## *RhH(CO)4 → *Rh(CO)4 + *H on CO*-precovered Rh(111), 6.0 CO* nm⁻², 1.01 nm² cell
rev-vdW-DF2 results
remark: the layer rearranges into a higher form than its reference, and a lower one may exist
Rh-H distance in the transition state (breaking bond): 2.33 Å
magnitude of the transition state's imaginary frequency (rigid slab): 712 cm-1
net Bader charge on the adsorbate in the transition state: -0.40 e
zero-point correction to the forward barrier: -0.03 eV